r2SCAN gives the cubic Laves phase TiCr2(311) surface (terminated by a half layer of Cr, with Ti beneath) a surface formation energy of 3.21 J m⁻².

r2SCAN predicts that the monoclinic Ca3Si2As4(10-1) surface (P21/c) (Si-terminated, with SiAs beneath) has a surface formation energy of 0.55 J m⁻².

r2SCAN gives the monoclinic Ca3Zn4In2(010) surface (C2/m) (Ca3Zn4In2-terminated, with Ca3Zn4In2 beneath) a surface formation energy of 0.97 J m⁻².

r2SCAN gives the (10-10) surface of DyCuPb (P63mc) (ending in CuPb over 2 Dy) a surface formation energy of 1.43 J m⁻².

r²SCAN+U gives the monoclinic NiP2O6(110) surface (C2/c) (terminated by a half layer of Ni, with Ni and O beneath) a surface formation energy of 0.83 J m⁻².

r2SCAN gives the monoclinic Hf2Cr2C3(001) surface (C2/m) (Cr-terminated, with C beneath) a surface formation energy of 1.90 J m⁻².

r2SCAN gives the tetragonal Sr2MgReO6(001) surface (I4/m) (terminated by a half layer of Sr2O2, with MgReO4 beneath) a surface formation energy of 1.42 J m⁻².

r²SCAN+U+rVV10 predicts that the (01-15) surface of CrBr3 (R-3) (ending in Br over Br) has a surface formation energy of 0.33 J m⁻².

r2SCAN gives the cubic Ba2CePtO6(110) surface (Fm-3m) (terminated by 2 O, with Ba2CePtO2 beneath) a surface formation energy of 1.71 J m⁻².

r2SCAN predicts that the orthorhombic Sr2LaCu2GaO7(100) surface (Ima2) (terminated by a half layer of La, with 2 O beneath) (remark: The ionisation energy lies outside the usual range, so it may be wrong) has a surface formation energy of 1.62 J m⁻².

r2SCAN gives the (111) surface of PtAs2 (Pa-3) (ending in 3 As over As) a surface formation energy of 1.61 J m⁻².

r2SCAN gives the monoclinic SrP2(11-1) surface (P21/c) (P-terminated, with P and Sr beneath) a surface formation energy of 0.75 J m⁻².

r2SCAN predicts that the tetragonal LaIrPtAl2(101) surface (P4/nmm) (La-terminated, with IrAl beneath) has a surface formation energy of 1.56 J m⁻².

r²SCAN+U predicts that the orthorhombic CaCoTe2O8(111) surface (Cmmm) (terminated by a half layer of CoO2, with O beneath) has a surface formation energy of 1.03 J m⁻².

r2SCAN gives the cubic WN2(100) surface (Fd-3m) (terminated by a half layer of N, with W beneath) a surface formation energy of 1.11 J m⁻².

r²SCAN+U gives the cubic Rb2KFeF6(111) surface (terminated by a half layer of K, with Rb beneath) a surface formation energy of 0.38 J m⁻².

r²SCAN+rVV10 gives the monoclinic Mg(NO3)2·2H2O(001) surface (P21/c) (O-terminated, with a half layer of O and N beneath) a surface formation energy of 0.43 J m⁻².

r2SCAN gives the (101) surface of YPdSn (Pnma) (ending in Y over YPdSn) a surface formation energy of 1.07 J m⁻².

r2SCAN predicts that the orthorhombic Ti3C2N(101) surface (Immm) (TiC-terminated, with TiN beneath) has a surface formation energy of 2.55 J m⁻².

r2SCAN gives the rhombohedral Sc3Rh4Cu(0001) surface (R-3m) (terminated by a half layer of Cu, with Rh beneath) a surface formation energy of 2.01 J m⁻².

r2SCAN predicts that the rhombohedral Ba7Al(BO3)6(3-2-12) surface (R-3) (terminated by 2 O (out of 3 O), with O (out of 3 O) and B beneath) has a surface formation energy of 0.60 J m⁻².

r2SCAN predicts that the orthorhombic SrCaPt(101) surface (Pnma) (SrPt-terminated, with Sr beneath) has a surface formation energy of 0.60 J m⁻².

r2SCAN predicts that the monoclinic SrVN2(110) surface (P21/c) (terminated by a half layer of V2N4, with SrV beneath) has a surface formation energy of 1.18 J m⁻².

r2SCAN gives the tetragonal NdRh2Si2(101) surface (I4/mmm) (terminated by a half layer of Nd, with Rh beneath) a surface formation energy of 1.94 J m⁻².